DFT results

Within HSE06 ΔSCF on r²SCAN geometries, a nearest-neighbor N_i–O_i pair in diamond cubic Si in Fd-3m, cubic (charge +1, atom: N with 3 Si at 1.72 to 1.75 Å, part of the defect) (remark: such values missed their lab check; one k-point can split like atoms by about 0.3 eV) is found to have a N 1s core-level shift with respect to N_Si in the -1 charge state of 0.57 eV. As_Si in β-Si3N4 (charge -1, atom: N with 2 Si at 1.62 Å, 1.8 Å from the defect) was studied in HSE06 ΔSCF on r²SCAN geometries (remark: such values missed their lab check), where its N 1s XPS chemical shift vs. the equivalent site in the defect-free crystal equals -3.11 eV and its N 1s BE shift referenced to the mean over N sites in the pristine host equals -3.41 eV. An N atom (bonded to 2 C and Mo, and to Al of the surface) of intact adsorbed Mo(NMe2)4 on OH-terminated amorphous Al2O3 (7.2 OH nm⁻²) (adsorbed at a surface density of 0.90 × 10¹⁴ per cm²) was studied in PBEsol ΔSCF on r²SCAN+rVV10 geometries (remark: not checked against measurements; one small patch, and a learned potential made the glass; the surface is metastable, as it has a lower form; at best metastable, as a reacted form is lower), where its core-level N 1s binding-energy shift (relative to N bonded to 2 C and Mo in gaseous Mo(NMe2)4) equals 0.54 eV. A nearest-neighbor N_O–V_O pair in wurtzite ZnO in P6_3mc, hexagonal (charge -1, atom: N with 4 Zn at 1.91 to 1.93 Å, part of the defect) was studied in PBEsol ΔSCF on r²SCAN geometries (remark: such values missed their lab check), where its N 1s core-level shift with respect to N_O in the -1 charge state equals 0.08 eV. N on Al's site in wurtzite AlN in P63mc (charge +2, atom: N with 4 N at 1.57 to 1.58 Å, part of the defect) was studied in r²SCAN ΔSCF (remark: such values missed their lab check), where its ΔBE(N 1s) vs. defect-free bulk equals 8.59 eV, its initial-state term of ΔEB(N 1s) (defective minus perfect crystal) equals 9.42 eV and its final-state term of the N 1s CLS (referenced to the defect-free bulk) equals -0.83 eV. Within HSE06 ΔSCF on r²SCAN+rVV10 geometries, an N atom (in C2H8NSi; bonded to 2 C and Si, and to Zn of the surface) of reacted SiH3(NMe2) (split into C2H8NSi (on O and Zn) and H (on Ga)) on bare amorphous InGaZnO4 (coverage 0.86 per nm²) (remark: not checked against measurements; one small patch, and a learned potential made the glass; other products may be lower) is found to have a core-level N 1s binding-energy shift (relative to N bonded to 2 C and Si in gaseous SiH3(NMe2)) of 1.26 eV. V_N in cubic BN (charge +3, atom: N with 4 B at 1.46 to 1.64 Å, 2.5 Å from the defect) was studied in HSE06 ΔSCF on r²SCAN geometries (remark: such values missed their lab check), where its ΔBE(N 1s) vs. defect-free bulk equals 2.19 eV. Within r²SCAN ΔSCF on r²SCAN+rVV10 geometries, an N atom (bonded to 2 C and Ti) of intact adsorbed Ti(NMe2)4 on adsorbate-free Ir(111) (adsorbed at a surface density of 0.98 × 10¹⁴ per cm²) (remark: not checked against measurements; the hole is probably overscreened in this small cell; a charge-transfer final state, so the main line may lie higher) is found to have a N 1s binding energy shift with respect to N bound to 2 C and one Ti in gas-phase TDMAT (work function of the adsorbate-free surface added) of 0.44 eV and a final-state (screening) part of the N 1s shift (relative to N bonded to 2 C and Ti in gaseous Ti(NMe2)4, after adding the adsorbate-free surface's work function) of -1.77 eV.